First-principles data

According to rev-vdW-DF2, the decomposition of chemisorbed or physisorbed Al(CH$_{3}$)$_{2}$F to surface-bound Al(CH$_{3}$)$_{2}$ and F on Al/Rh-terminated RhAl(110) (remark: this method puts whole depositions too far uphill) has an energy of reaction with all species adsorbed separately of 0.85 eV.
At the optB88-vdW//rev-vdW-DF2 level, the surface step Al(CH$_{3}$)$_{3}$* + IrCl(CO)$_{3}$* → Al(CH$_{3}$)$_{3}$Cl* + Ir(CO)$_{3}$* on the Al/Ir-terminated (110) face of IrAl (remark: this method puts whole depositions too far uphill; a bond is so stretched that an adsorbate may be little more than its pieces) shows an energy of reaction with all species adsorbed separately of -0.13 eV.
At the RPBE//rev-vdW-DF2 level, the reaction Ti(HN(CH3)2)(N(CH3)2)2Cp(NH)* → Ti(N(CH3)2)2Cp(NH)* + HN(CH3)2* on N/Ti-terminated TiN(100) (remark: this method puts whole depositions too far uphill) shows an energy of reaction with all species adsorbed separately of -0.48 eV.
According to RPBE//rev-vdW-DF2, the surface reaction Me-amd(ads) + H$_{2}$O$_{2}$(ads) → HMe-amd(ads) + OOH(ads) on Ir(111) (HMe-amd: N,N'-dimethylacetamidine, Me-amd: N,N'-dimethylacetamidinate) (remark: not checked against measurements) has an energy of reaction with all species adsorbed separately of 0.45 eV.
At the optB88-vdW//r²SCAN+rVV10 level, the reaction Si(OH)(OtBu)3 → Si(OH)(OtBu)2* + OtBu* (Si(OH)(OtBu)3 = tris(tert-butoxy)(hydroxy)silane) on clean (110) surface of tungsten (A = 1.13 nm² per cell) (remark: not checked against measurements) shows an E(adsorbed products) − E(separated reactants), with the surface annealed of -2.87 eV.
According to r²SCAN+rVV10, the reaction [C2H2N3]* + Ru(tmm)(CO)3 → [C2H2N3]Ru(tmm)(CO)2* + CO (Ru(tmm)(CO)3 = tricarbonyl(trimethylenemethane)ruthenium) at a full inhibitor layer of 1,2,4-triazole (bound by triazole + NH2* → C2H2N3* + NH3; 3.4 per nm²), less one molecule per cell, on NH$_{2}$/NH-terminated amorphous Si$_{3}$N$_{4}$ (4.3 NH$_{2}$/nm², 4.3 NH/nm²) (A = 1.16 nm² per cell) (remark: not checked against measurements; its edge-sharing tetrahedra may be unusually reactive; one patch of a glass that a learned potential made; the slab has a lower form) has an E(adsorbed products) − E(separated reactants) of 0.21 eV.
At the optB88-vdW//rev-vdW-DF2 level, the reaction Ru(CH2CHCHCH)(PhEt)* → Ru(PhEt)* + CH2CHCHCH* on Ru(10-11) (PhEt: ethylbenzene) (remark: this method puts whole depositions too far uphill) shows an energy of reaction with all species adsorbed separately of -0.45 eV.
At the optB88-vdW//r²SCAN+rVV10 level, the reaction Ru(CO)3(tmm·H)* + H2 → Ru(CO)2(tmm·H)(H2)* + CO on hydroxylated monoclinic ZrO2(-111), with 4.5 bridging OH per nm², carrying the product of O-H* + Ru(tmm)(CO)3 → O-Ru(CO)3(tmm·H)* (1.33 nm² cell) (remark: not checked against measurements) shows an E(adsorbed products) − E(separated reactants) of 0.65 eV, an E(separated products) − E(separated reactants) of 1.11 eV and a by-product desorption energy of 0.46 eV.
According to RPBE//rev-vdW-DF2, the reaction Ir(C2H4)2* → Ir(C2H4)* + C2H4* on Si-terminated IrSi(011) (axes b < a < c) (remark: this method puts whole depositions too far uphill) has an energy of reaction with all species adsorbed separately of 0.32 eV.
At the r²SCAN+rVV10//rev-vdW-DF2 level, the reaction TiCpCl3* + SiH3* → TiCpCl2* + SiH3Cl* on Si-terminated TiSi(210) (axes b < c < a) (remark: this method puts whole depositions too far uphill) shows an energy of reaction with all species adsorbed separately of -0.27 eV.
At the rev-vdW-DF2 level, the reaction ZrI4* + SiH3* → ZrI3* + SiH3I* on Si-terminated ZrSi2(021) (axes c < a < b) (remark: this method puts whole depositions too far uphill) shows an energy of reaction with all species adsorbed separately of 0.86 eV.
According to RPBE//rev-vdW-DF2, the H-elimination step cyclo[CCHCHCHCHCH]* → cyclo[CCCHCHCHCH]* + H* on an Mo(110) slab (remark: not checked against measurements) has an energy of reaction with all species adsorbed separately of -0.77 eV.
According to r²SCAN+rVV10, the reaction MoF5* + H2 → MoHF4* + HF on amorphous Ta2O5 with 4.7 OH per nm², carrying the product of O-H* + MoF6 → O-MoF5* + HF (1.27 nm² cell) (remark: not checked against measurements; one patch of a glass that a learned potential made; the gaseous product is hardly bound there; the precursor's own reaction is doubtful; the slab has a lower form) has an E(adsorbed products) − E(separated reactants) of 1.12 eV.
At the r²SCAN+rVV10 level, the reaction OH* + CF3COOH → O2CCF3* + H2O on amorphous HfO2 with 6.7 OH per nm² (1.19 nm² cell) (remark: not checked against measurements; one patch of a glass that a learned potential made) shows an E(adsorbed products) − E(separated reactants) of -1.69 eV, an E(separated products) − E(separated reactants) of -0.93 eV and a by-product desorption energy of 0.76 eV.
According to optB88-vdW//rev-vdW-DF2, the reaction CH$_{3}$N(CH)CHCN(CH$_{3}$)CH$_{3}$* + O* → CH$_{3}$N(CH)CHCN(CH$_{2}$)CH$_{3}$* + OH* on the Co(0001) surface (remark: not checked against measurements) has an energy of reaction with all species adsorbed separately of 0.32 eV.
According to r²SCAN+rVV10, the reaction O-H* + Ru(EtCp)(NC4H4) → O-Ru(EtCp)* + pyrrole (Ru(EtCp)(NC4H4) = (ethylcyclopentadienyl)(pyrrolyl)ruthenium) at a full inhibitor layer of bis(dimethylamino)dimethylsilane (bound by SiMe2(NMe2)2 + H* → SiC4H12N* + C2H7N; 0.7 per nm²) on methylated amorphous SiO2 (a model of SiOCH), with 2.8 Si-CH3 and 1.4 OH per nm² (1.45 nm² cell) (remark: not checked against measurements; one patch of a glass that a learned potential made; the slab may have a lower form) has an E(adsorbed products) − E(separated reactants) of 0.52 eV and an E(separated products) − E(separated reactants) of 1.34 eV.